Calculated properties

formula  system  functional  remark  result
dissociation step Al(N(CH₃)₂)F₂_ads → Al(N(CH₃)₂)F_ads + F_ads at the Al-terminated (110) facet of Al₃Ta  -  r²SCAN+rVV10//rev-vdW-DF2  the same calculation in rev-vdW-DF2 missed its lab check; the top lies below the separated reactants or products  E_a from the adsorbed reactant 0.81 eV; transition-state energy referenced to the vapor-phase reactant -2.22 eV
a-InGaZnO (In:Ga:Zn = 10:1:1)  In atom (bonded to 5 O; 2.57 Å from the defect) at interstitial H (charge -1; as a hydroxyl; nearest metals Zn at 2.3 Å, Ga at 2.4 Å, In at 2.6 Å, In at 2.6 Å and In at 2.9 Å)  r²SCAN  such values missed their lab check, which had only other elements; a learned potential made the glass; it may ionize in a larger cell; metals trap two of the electrons, and in HSE06 such forms are almost never as stable as charge +1; includes a lasting rearrangement of the glass  nuclear quadrupole interaction constant C_Q(¹¹⁵In) 278 MHz; EFG tensor asymmetry 0.88
calcium-doped ZrO₂ in the polar Pca2_1 phase, Ca on 3.12% of cation sites with compensating V_O on 1.56% of O sites  biaxially strained (+1%) (001) film, one Zr₃₁CaO₆₃ special quasi-random supercell, monodomain state, direction 1 the long axis and direction 3 the polar axis, with P measured from fluorite  GGA-PBEsol  not checked against measurements  elastic stiffness constant C44 75 GPa; elastic stiffness constant C55 69 GPa; elastic stiffness constant C66 99 GPa
amorphous In-Ga-Zn oxide (In:Ga:Zn = 5:1:3)  Zn atom (bonded to 3 O; to 4 O without the defect; 3.40 Å from the defect) at interstitial H (charge -1; as a hydroxyl; nearest metals In at 2.5 Å, In at 2.6 Å, In at 2.6 Å, In at 2.7 Å and Zn at 3.4 Å)  LAK on r²SCAN geometries  such values missed their lab check; a learned potential made the glass; it may ionize in a larger cell; metals trap two of the electrons, and in HSE06 such forms are almost never as stable as charge +1; includes a lasting rearrangement of the glass  C_Q (e²qQ/h) of ⁶⁷Zn -15.7 MHz
the gas-phase silylation IrCl(CO)3 + SiH4 → Ir(SiH3)(CO)3 + HCl  -  ωB97M-V//ωB97X-D3(BJ)  not checked against measurements  molar reaction enthalpy Δ_rH at T = 298 K 33.4 kJ mol⁻¹; molar Gibbs energy change on reaction at 100 °C and a pressure of 1 bar 28.8 kJ mol⁻¹; molar Gibbs energy change on reaction at 200 °C and a pressure of 1 bar 27.8 kJ mol⁻¹; molar Gibbs energy change on reaction at 300 °C and a pressure of 1 bar 26.7 kJ mol⁻¹; molar Gibbs energy change on reaction at 400 °C and a pressure of 1 bar 25.5 kJ mol⁻¹
(101) surface of α-cristobalite SiO₂ with a single-silanol density of 4.9 nm⁻²  etch step (*O)3SiF + SF4(g) → (*O)2SiF2 + *OSF3 (SF4 breaking the Si-O back bond), 1.63 nm² slab model  rev-vdW-DF2//r²SCAN+rVV10  r2SCAN+rVV10 missed its lab check on barriers  activation barrier relative to the adsorbed reactants 1.33 eV; transition-state energy relative to the separated reactants 0.81 eV; back-reaction barrier 0.16 eV
gas-phase dissociative ionization e⁻ + SiCl2(PMe3) → SiCl2 + PMe3⁺ + 2 e⁻  -  r²SCAN-D4//ωB97X-D3(BJ)  not checked against measurements  0 K thermochemical threshold energy 8.74 eV
bare Ta(110)  C atom (in C8H10O2Ru; bonded to 3 H and C; one of 2 alike) of the adsorbed product of the step Ru(dmbd)(CO)3 → Ru(dmbd)(CO)2* + CO* (dmbd = 2,3-dimethylbutadiene), coverage 0.81 per nm²  r²SCAN+rVV10  the product may have lower forms  d_min(C–H) 1.09 Å; longest C–H bond 1.10 Å; length of the C–C bond 1.50 Å; height relative to the topmost heavy atom of the surface before adsorption 4.4 Å